A complex of a substitutional platinum impurity and an interstitial sodium atom in diamond cubic Si (Fd-3m, cubic) (charge 0, spin 1/2, about C1 symmetry, nucleus: Na with 9 Si at 2.51 to 2.83 Å and 1 Pt at 2.67 Å, part of the defect, 2.67 Å from the atom with the most spin) was studied in DFT-HSE06 (remark: the ground state is unsure; the isotropic part lacks core polarization), where its isotropic hyperfine constant A_iso of ²³Na equals -0.38 MHz and its axial component (A∥ − A_iso)/2 of the sodium-23 hyperfine tensor equals 0.52 MHz. A complex of a lithium substitutional on magnesium and a sodium substitutional on magnesium in rock-salt MgO (charge -1, spin 1/2, about Cs symmetry, nucleus: Na with 6 O at 2.20 to 2.26 Å, part of the defect, 2.26 Å from the atom with the most spin) was studied in DD-PBE0 on HSE06 geometries (remark: HSE06, which gave the structure, may spread the hole too far; the isotropic part lacks core polarization), where its isotropic hyperfine constant A_iso of ²³Na equals -5.80 MHz and its axial component (A∥ − A_iso)/2 of the sodium-23 hyperfine tensor equals 2.84 MHz.